Computed values

SiO2(101) surface (α-cristobalite) bearing 4.9 OH/nm² as single silanols, reaction O-SiMe3* + SiH(NMe2)3 → O-SiH(NMe2)2* + SiMe3(NMe2) (inhibitor's displacement; following O-H* + SiMe3(NMe2) → O-SiMe3* + HNMe2; the grafted Si is bonded to one O of the surface), periodic surface cell, 1.63 nm²; r2SCAN+rVV10; d_Si-O (new bond, final state): 1.65 Å
bare MgO(100) facet, reaction SiMe3(NMe2) → SiMe3* + NMe2* (dissociative adsorption), periodic surface cell, 1.41 nm²; r2SCAN+rVV10; d_Si-O (new bond, final state): 1.70 Å; d_N-Mg (new bond, final state): 2.08 Å